ωB97X-D3(BJ) run on gaseous Nb(SH), name: (sulfanyl)niobium finished: R_Nb–S = 2.343 Å
ωB97X-D3(BJ) run on gaseous NbS2, name: niobium disulfide finished: centre-to-ligand Nb–S distance = 2.121 Å, angle between two Nb–S bonds = 109 degrees